trigonal Ti3SiCN in P-3m1 by r2SCAN meta-GGA -> stiffness matrix element C11 379 GPa, stiffness matrix element C12 97.7 GPa, stiffness matrix element C13 126 GPa, stiffness matrix element C33 395 GPa, stiffness matrix element C44 167 GPa, stiffness matrix element C14 1.5 GPa
orthorhombic CaPdPt2O6 in Cmmm by r2SCAN meta-GGA -> V/N 11.8 Å³/atom
trigonal BaInOsO6 in P312 by r2SCAN meta-GGA -> energy separation to the next valence band of the same spin 1.37 eV
Tl2Ag2ThS4 in C2/m by r²SCAN+rVV10 -> Th 5f PDOS per atom integrated over occupied states 0.7, mean energy of the filled thorium 5f states measured from the valence band edge -1.45 eV, S 3p PDOS per atom integrated over occupied states 4.6, mean energy of the filled sulfur 3p states measured from the valence band edge -2.26 eV
monoclinic C9H19O4PSi in P21 by r²SCAN+rVV10 -> distance to the convex hull 270 meV atom⁻¹, cohesive energy (E_coh) 4.30 eV per atom, ρ_calc 1.32 g/cm^3
monoclinic NiAuSn4 in P21/c by r2SCAN meta-GGA -> bandwidth of hyperbolic dispersion 0.00 eV, ⟨ε_2^inter⟩ (800–2500 nm) 64
monoclinic Tl3ScU2Se6 in C2/m by r²SCAN+rVV10 shifted to the HSE06 gap -> calculated optical absorption onset relative to E_g 0.04 eV, E_onset (direct absorption, α = 10/μm) 1.44 eV, α_dir(589 nm) 19 per μm, limiting efficiency of a 0.5-micrometre-thick solar cell based on the direct absorption spectrum 32.3 %
Ag4InGa in Cmcm by r2SCAN meta-GGA -> In-site V_zz -5.21 ×10²¹ V/m², asymmetry parameter of the electric field gradient at In 0.90, magnitude of the In quadrupole coupling constant 97.3 MHz, highest In NQR frequency 15.1 MHz, Ga-site V_zz 2.16 ×10²¹ V/m², asymmetry parameter of the electric field gradient at Ga 0.38
tetragonal FeCo7 in P4/mmm by r2SCAN meta-GGA -> reflectance at 450 nm 53 %, reflectance at 550 nm 65 %, reflectance at 633 nm 64 %, reflectance at 650 nm 64 %
Mn3Ni4Sn in R-3m by r2SCAN meta-GGA -> V/N 13.1 Å³/atom
monoclinic Co4BP3 in Pm by r2SCAN meta-GGA -> partial DOS of Co 3d states at E_F per eV and Co atom 0.25, partial DOS of B 2p states at E_F per eV and B atom 0.079, partial DOS of P 3p states at E_F per eV and P atom 0.083
orthorhombic Eu3OsO7 in Cmcm by r2SCAN meta-GGA -> magnitude of the Eu spin magnetic moment with spin-orbit coupling 6.00 Bohr magnetons, net spin magnetisation including spin-orbit coupling 17.95 μB per formula unit
BaCa2VF8 in P2/m by r²SCAN+U -> Ba 5p PDOS per atom integrated over occupied states 5.9, mean energy of the filled barium 5p states measured from the valence band edge -12.87 eV, V 3d PDOS per atom integrated over occupied states 3.3, mean energy of the filled vanadium 3d states measured from the valence band edge -0.87 eV, F 2p PDOS per atom integrated over occupied states 5.7, mean energy of the filled fluorine 2p states measured from the valence band edge -5.95 eV
trigonal RbPbP in P3m1 by r²SCAN+rVV10 -> electron effective mass for density of states calculations 0.19 m_e, effective density of states in the conduction band at 300 K 2.1e+18 per cm³, energy difference between the first and second conduction bands 2.27 eV, hole effective mass m_h* 0.56 m_e, hole density-of-states effective mass 1.7 m_e, effective density of states at the valence band edge at 300 K 5.7e+19 per cm³
orthorhombic Y2CoP in Amm2 by r2SCAN meta-GGA -> Co-site V_zz 3.09 ×10²¹ V/m², asymmetry parameter of the electric field gradient at Co 0.86, magnitude of the Co quadrupole coupling constant 31.4 MHz, highest Co NQR frequency 6.19 MHz, P-site V_zz -2.44 ×10²¹ V/m², asymmetry parameter of the electric field gradient at P 0.09
orthorhombic Ti4Mo3Rh in Pmmm by r2SCAN meta-GGA -> Ti 3d PDOS per atom integrated over occupied states 2.8, E_F-referenced center of mass of the occupied Ti 3d partial DOS -1.62 eV, Mo 4d PDOS per atom integrated over occupied states 5.5, E_F-referenced center of mass of the occupied Mo 4d partial DOS -1.72 eV, Rh 4d PDOS per atom integrated over occupied states 8.3, E_F-referenced center of mass of the occupied Rh 4d partial DOS -3.16 eV